Simulation summary

reaction Ir(CH2CHCHCH2)(Cp)* → Ir(CH2CHCHCH2)* + (Cp)* on Ir(211) precovered with 1.6 (Cp) per nm², 1.82 nm² surface supercell by rev-vdW-DF2 (remark: the barrier may be too high, as the path starts above the reactants' lowest state; DFT didn't follow the whole path) → dTS(Ir-C), breaking bond 2.12 Å, magnitude of the TS imaginary frequency with the slab atoms held fixed 70 cm-1, net Bader charge of the adsorbate at the transition state -0.36 e, ZPE correction to the forward barrier -0.12 eV